DFT results

* B16Ca7O48PbZr8 (R-3): PBE0 magnetic moment per atom 0.00 Bohr magnetons per atom
* CaBi2Se4 (R-3m), (0001) surface: r²SCAN+rVV10 E_vac − E_CBM (semilocal DFT) 4.78 eV, semilocal ionisation potential IP = E_vac − EV 5.72 eV
* potassium vanadium oxide (KVO3) (Pbcm), (120) face: r²SCAN+rVV10 VBM depth below vacuum 7.20 eV
* Sr2ErTaO6 (P21/c): r2SCAN G-modulus 84 GPa, modulus of elasticity 214 GPa
* Hg4Te3Se (P-4m2): r²SCAN+rVV10 elongation of the crystal's equilibrium form 1.04, Wulff shape flatness 1, relative area of the most exposed facet family in the Wulff construction 39 %, weighted surface energy γ̄ (Wulff shape) 0.24 J/m2, formation energy of a 5 nm nanoparticle -0.105 eV/atom, sphericity Ψ of the equilibrium particle shape 0.92
* Cl6Nd3O4Ta (P6_3/m): r²SCAN+rVV10 mean atomic volume 19.6 A^3/atom
* Hf2Ni2Hg (Cmmm), (010) surface: r2SCAN r²SCAN ΔE_ads(F) -2.23 eV
* CFe2SiTh (Cmcm): PBEsol formation enthalpy -0.56 eV/atom
* Na2O7Se2(100) surface (P-1): r2SCAN VBM depth below vacuum 7.98 eV
* Ba3SiO (Pnma), (100) surface: r²SCAN+rVV10 E_vac − E_CBM (semilocal DFT) 1.36 eV, semilocal ionisation potential IP = E_vac − EV 1.78 eV
* V6Fe7 (R-3m), (10-11) surface: r2SCAN COOH adsorption energy (r2SCAN) -2.66 eV, HCOO adsorption energy (r2SCAN) -3.65 eV, r2SCAN adsorption energy difference (COOH minus HCOO) 0.987 eV
* lanthanum iron carbide (La2FeC) (Immm): r²SCAN+rVV10 magnetic moment per atom 0.00 Bohr magnetons per atom
* LiC6O5N2H5 (P2_1/m): r²SCAN+D4 B0 28 GPa
* AsCrO6Sn(11-22) surface (P312), on: cation: r²SCAN+U Ead of H2O on a metal(loid) cation -1.40 eV, Ead of NH3 on a metal(loid) cation -1.54 eV, adsorption energy difference (H2O minus NH3) at a metal or metalloid cation site 0.14 eV
* O3SiV(110) surface (C2/c): PET-MAD, on structures that it relaxed and DFT didn't (remark: on (110), next to V) energy barrier for N2(ads) dissociation from a machine learning force field (MLFF), with structures optimised by the same model 2.28 eV, ETS for N2 dissociation (relaxed and evaluated with an ML potential) -0.18 eV, machine-learned force field (MLFF) energy of side-by-side N2 dissociation products at MLFF-optimized geometries -1.11 eV
* AlAsGaP (R3m): r2SCAN G-modulus 50 GPa, modulus of elasticity 124 GPa
* LaCuSb2 (P4/nmm), (103) surface: r2SCAN surface energy per unit area 0.78 J/m2
* zinc selenide (ZnSe): the study of doping limits (r²SCAN, against HSE06's band edges) E_pin(p-type) − E_VBM -0.47 eV, n-type Fermi-level pinning position below the conduction band edge -0.15 eV, higher of the two doping limits, each measured into the gap from its band edge -0.15 eV
* nickel iridium silicide (NiIrSi) (Pnma), (210) face, treated as non-magnetic: r2SCAN surface energy per unit area 1.85 J/m2
* cobalt phosphide (Co3P) (I-4), (110) face: r2SCAN work function φ 4.39 eV
* calcium titanium oxide (Ca3Ti2O7) (Cmc2_1), gap: HSE06, wavelength: 589, thickness: 500: r²SCAN with independent particles and HSE06's gap, where absorption reaches 1 per μm (remark: by direct transitions alone, 0.14 eV above the indirect gap) E(α = 1 μm⁻¹) 4.23 eV
* Zr-Pt-Cu compound ZrPtCu4 (F-43m), (311) face: r²SCAN+rVV10 surface energy per unit area 2.33 J/m2
* Hf2Bi (C2/m): r²SCAN+rVV10 formation enthalpy -0.24 eV/atom
* mercury cadmium telluride (Hg3CdTe4) (I-42m): HSE06 calculated direct band gap 0.33 eV, calculated electronic band gap Eg with SOC included 0.00 eV
* strontium bismuth oxide (Sr5Bi2O2) (Ima2), (310) face: r2SCAN surface energy per unit area 0.65 J/m2
* Ca-Cu-Ga compound Ca4CuGa3 (Pmm2): r²SCAN+rVV10 G-modulus 23 GPa, modulus of elasticity 57 GPa
* CdGaSbTe (R3m): a search for surface states (r²SCAN) calculated extent of unoccupied surface states into the band gap 0.00 eV, calculated band gap narrowing due to occupied surface states 0.00 eV, calculated combined extension of occupied and unoccupied surface states into the gap 0.00 eV
* C8F8N8S7SeSn8 (Cm): HSE06+D3 calculated electronic band gap Eg with SOC included 3.49 eV, crystallographic density Dx 3.45 g/cc, energy relative to competing phases 300 meV per atom
* B2Cs2O6Zr (R-3m): r2SCAN formation enthalpy -2.79 eV/atom
* C40 CrSi2 (P6222), (11-20) surface, no spin: r2SCAN surface energy per unit area 2.26 J/m2
* Cr2B3 (Cmcm): r2SCAN maximum local magnetic moment 1.70 Bohr magnetons, net magnetization 0.00 T, absolute value of the spin polarization at EF 0.00 %
* CdInSbTe (R3m), Te vacancy: r²SCAN+rVV10, against HSE06's band edges position of the defect's donor level below E_CBM 0.57 eV, ionization energy of the deepest defect level, measured from the nearer band edge 0.24 eV